Q: What does LAK give for CaFeIrGe2 (space group I-4m2, #119) (+1.5% biaxial strain in the (100) plane)?
A: The density of states within about 0.2 eV of the Fermi level is 0.447 states/eV per atom, the spin polarisation near the Fermi level is -0.34 % and the largest spin moment on one atom is 3.032 μB.